Computed values

La$_2$SiO$_4$Se [Pbcm], neutral Se vacancy defect (v$_{Se}$), at the Se-rich extreme; DFT (r2SCAN); energy of formation 4.62 eV
KBa$_4$Sb$_3$O [I4/mcm], neutral K vacancy defect (v$_{K}$), at the K-rich extreme; r2SCAN+rVV10; energy of formation 2.04 eV
Mg2GaPN4 [Pmn21], neutral N vacancy, site 4b at 0.22 0.81 0.09, N-rich; DFT (r2SCAN); energy of formation 3.83 eV
BeSiAsP [Cc], neutral As vacancy, As-rich; DFT (r2SCAN); energy of formation 3.44 eV
chalcopyrite CaGeN$_2$, neutral Ca vacancy defect (v$_{Ca}$), at the Ca-rich extreme; DFT (r2SCAN); energy of formation 5.42 eV
BaIn2(P2O7)2 [C2/c], neutral P vacancy, site 8f at 0.22 0.04 0.3, P-rich; DFT (r2SCAN); energy of formation 11.24 eV
Hf$_5$Al$_3$N [P6$_3$/mcm], neutral Hf vacancy defect (v$_{Hf}$), Wyckoff 4d, x = 1/3, y = 2/3, z = 0, hafnium-rich growth; DFT (r2SCAN); energy of formation 2.44 eV
SnGe7Te8 [R3m], neutral Sn vacancy, Sn-rich; r2SCAN+rVV10; energy of formation 0.27 eV